First-principles data

- HCOO adsorbed on Ir(111) precovered with 1.9 (EtCp) per nm², 1.61 nm² cell: RPBE//rev-vdW-DF2 (remark: the same calculation in rev-vdW-DF2 missed its lab check on clean surfaces; the clean surface's cell may differ in width) change in adsorption energy from the clean surface (positive if weaker) 0.06 eV
- Ru(CO)4 adsorbed on Ru(0001) precovered with 10.1 O per nm², 1.59 nm² cell: optB88-vdW//rev-vdW-DF2 (remark: the same calculation in rev-vdW-DF2 missed its lab check on clean surfaces; a ligand is bound by another atom than usual; an adsorbed state may be short-lived; it may split as it lands; the clean surface's cell may differ in width) change in adsorption energy from the clean surface (positive if weaker) 1.30 eV